Simulation summary

HSE06 predicts that an In vacancy near the In-terminated InP(001)/Al₂O₃ interface (depth 1.2 Å into InP from interface 1 (top cation-terminated InP(001)/Al₂O₃ interface), bonded to 2 O and 2 P) (remark: one site in one model; the defect moves or rebonds away from this site; a charge may be bound only by the small cell) has a total spin magnetization in charge state +2 of 1 μB, a shortest O-P distance across the vacancy in charge state +2 of 1.58 Å and a highest Hirshfeld atomic spin density, on In, q = +2 of 0.43 μB.
HSE06 predicts that a V_N–H complex near the Si₃N₄/polar GaN interface (depth 1.5 Å in a-Si₃N₄ from interface 1 with the Ga face (0001) of GaN) (remark: one site in one model; the passivant doesn't stay bonded at the defect; the defect moves or rebonds away from this site) has a total spin magnetization in charge state 0 of 0.00 μB, a minimum bond length at the H atom (H–N bond), charge state 0 of 1.024 Å and an IAO atomic charge of H for the defect in charge state 0 of 0.30 e.
HSE06 predicts that an interfacial As dangling bond backed by three Ga, with Cl added, in HfO₂/GaAs(110) (in GaAs, 1.1 Å from interface 2 (lower (110) face of GaAs, against HfO₂)) (remark: one site in one model; the passivant doesn't stay bonded at the defect; the defect moves or rebonds away from this site; its depth differs with its charge) has a total spin magnetization in charge state -2 of 0.00 μB, a minimum bond length at the Cl atom (Cl–Hf bond), charge state -2 of 2.561 Å and an IAO atomic charge of Cl for the defect in charge state -2 of -0.30 e.
HSE06 gives H_i close to the Si(001)–Al₂O₃ boundary (interface 2, a-Al₂O₃ on the lower Si(001) face, 0.8 Å into the Al₂O₃, charge +1: bonded to 1 O, charge -1: bonded to 1 Si) (remark: one site in one model; its depth differs with its charge) a total spin magnetization in charge state -1 of 0.00 μB, a minimum bond length at the H atom (H–Si bond), charge state -1 of 1.498 Å and an IAO atomic charge of H for the defect in charge state -1 of -0.12 e.